First-principles data

crystal, case, method, remark, result
perovskite SrZrO₃ with 1 La_Sr and 1 Na_Sr substitutions in 8 formula units, "most stable configuration found, stress-free, Pm symmetry, pseudocubic setting (a ≤ b ≤ c)", PBEsol on r2SCAN+rVV10 geometries, not checked against measurements, mean Z*aa(Na) 1.24 e; mean Na BEC along b 1.17 e; mean Z*cc(Na) 1.13 e; mean Z*aa(Zr) 5.90 e; mean Zr BEC along b 5.90 e; mean Z*cc(Zr) 5.86 e
NaTaO₃ crystallized in a perovskite lattice, "(111) epitaxial film at a biaxial misfit strain of -2%, P21/c phase, pseudocubic axes chosen so that a ≤ b ≤ c", PBEsol on r2SCAN+rVV10 geometries, not checked against measurements, mean Z*aa(Na) 1.07 e; mean Na BEC along b 1.05 e; mean Z*cc(Na) 1.05 e; mean Z*aa(Ta) 8.25 e; mean Ta BEC along b 8.23 e; mean Z*cc(Ta) 8.23 e